Computed values

We ran harmonic transition-state theory on optB88-vdW//rev-vdW-DF2 on CH3C(CH2)CH2* + O* -> CH3C(CH)CH2* + OH* on W (110) (remark: the same calculation in rev-vdW-DF2 missed its lab check on barriers) and found that its log10 of the forward rate constant in s⁻¹ (200 °C, per site at unit coverages) is -1.2, its log10 of the forward rate constant in s⁻¹ (300 °C, per site at unit coverages) is 1.3, its log10 of the forward rate constant in s⁻¹ (400 °C, per site at unit coverages) is 3.1 and its log10 of the backward rate constant in s⁻¹ (300 °C, per site at unit coverages) is 8.2.
When the dissociation of adsorbed CHCHC(O)CCHC into adsorbed CCHC(O)CCHC and H on Mo(110) is calculated with harmonic transition-state theory on rev-vdW-DF2 (remark: this method missed its lab check on barriers), the log10 of the forward rate constant in s⁻¹ (200 °C) is 5.1, the log10 of the forward rate constant in s⁻¹ (300 °C) is 6.5, the log10 of the forward rate constant in s⁻¹ (400 °C) is 7.6 and the log10 of the backward rate constant in s⁻¹ (300 °C, per site at unit coverages) is 4.2.
We ran harmonic transition-state theory on RPBE//rev-vdW-DF2 on the reaction Ru(cyclo[C(CHCH3)CHCHCHCH])* → Ru* + cyclo[C(CHCH3)CHCHCHCH]* on Al-terminated RuAl(100) precovered with 7.4 Al per nm² (simulation cell of 1.07 nm² in the surface plane) (remark: a lower path, on which other bonds change too, may exist; only an estimate, as no saddle converged) and found that its log10 of the forward rate constant in s⁻¹ (200 °C) is -7.0, its log10 of the forward rate constant in s⁻¹ (300 °C) is -3.4 and its log10 of the forward rate constant in s⁻¹ (400 °C) is -0.9.
When the reaction CH3C(C)C(CH3)CO* + O* → CH2C(C)C(CH3)CO* + OH* on Ru(10-15) is calculated with harmonic transition-state theory on rev-vdW-DF2 (remark: this method missed its lab check on barriers), the log10 of the forward rate constant in s⁻¹ (200 °C, per site at unit coverages) is 1.1, the log10 of the forward rate constant in s⁻¹ (300 °C, per site at unit coverages) is 3.1, the log10 of the forward rate constant in s⁻¹ (400 °C, per site at unit coverages) is 4.5 and the log10 of the backward rate constant in s⁻¹ (300 °C, per site at unit coverages) is 1.8.
We ran harmonic transition-state theory on r2SCAN+rVV10//rev-vdW-DF2 on the reaction Rh(CH2CHCH2)3* + O* → Rh(CH2CHCH2)2* + CH2CHCH2O* on Rh(111) precovered with 5.7 CO per nm² (simulation cell of 1.57 nm² in the surface plane) (remark: the same calculation in rev-vdW-DF2 missed its lab check on clean surfaces' barriers; the barrier may be too low, as DFT didn't follow the whole path; DFT didn't follow the whole path; the slab's lower magnetic state isn't used) and found that its log10 of the forward rate constant in s⁻¹ (200 °C, per site at unit coverages) is -4.4, its log10 of the forward rate constant in s⁻¹ (300 °C, per site at unit coverages) is -1.3, its log10 of the forward rate constant in s⁻¹ (400 °C, per site at unit coverages) is 0.9 and its log10 of the backward rate constant in s⁻¹ (300 °C, per site at unit coverages) is -15.1.
When surface decomposition of CH3OH* to CH2OH* + H* on the Si termination of Mo3Si(110) is calculated with harmonic transition-state theory on r2SCAN+rVV10//rev-vdW-DF2 (remark: the same calculation in rev-vdW-DF2 missed its lab check on barriers; the barrier may be too low, as DFT didn't follow the whole path), the log10 of the forward rate constant in s⁻¹ (200 °C) is -1.2, the log10 of the forward rate constant in s⁻¹ (300 °C) is 1.2, the log10 of the forward rate constant in s⁻¹ (400 °C) is 2.9, the log10 of the backward rate constant in s⁻¹ (300 °C, per site at unit coverages) is 4.1 and the log10 of the reaction probability per collision from the gas (300 °C) is -8.4.
We ran harmonic transition-state theory on optB88-vdW//rev-vdW-DF2 on cyclo[CCHCHCHCH]* → CHCHCHCHC* on the Al/Ir-terminated (110) surface of IrAl (remark: the same calculation in rev-vdW-DF2 missed its lab check on barriers) and found that its log10 of the forward rate constant in s⁻¹ (200 °C) is 3.8, its log10 of the forward rate constant in s⁻¹ (300 °C) is 5.4, its log10 of the forward rate constant in s⁻¹ (400 °C) is 6.5 and its log10 of the backward rate constant in s⁻¹ (300 °C) is 8.3.
When the reaction CO* → C* + O* on Ir(111) precovered with 3.9 CH per nm² (1.03 nm² cell) is calculated with harmonic transition-state theory on r2SCAN+rVV10//rev-vdW-DF2 (remark: the same calculation in rev-vdW-DF2 missed its lab check on clean surfaces' barriers), the log10 of the forward rate constant in s⁻¹ (200 °C) is -25.2, the log10 of the forward rate constant in s⁻¹ (300 °C) is -18.7, the log10 of the forward rate constant in s⁻¹ (400 °C) is -14.2, the log10 of the backward rate constant in s⁻¹ (300 °C, per site at unit coverages) is -3.6 and the log10 of the reaction probability per collision from the gas (300 °C, if the layer doesn't block it) is -15.5.